Calculated properties

formula  case  functional  remark  result
gas-phase reaction ZnMe(NEtMe) → ZnMe(NHMe) + C2H4  -  transition-state theory on CCSD(T)//PBE0-D3(BJ)  not checked against measurements  base-10 logarithm of the high-pressure limiting rate constant (in s⁻¹) at 200 °C -16.0; base-10 logarithm of the high-pressure limiting rate constant (in s⁻¹) at 300 °C -10.9; base-10 logarithm of the high-pressure limiting rate constant (in s⁻¹) at 400 °C -7.2
polar orthorhombic (Pca21) HfO2 with Pr on 12.5% of the cation sites and compensating vacancies on 3.12% of the O sites  stress-free, one quasi-random Hf28Pr4O62 cell  HSE  not checked against measurements; the polar phase is strongly distorted  tr(ε<sub>∞</sub>)/3 4.34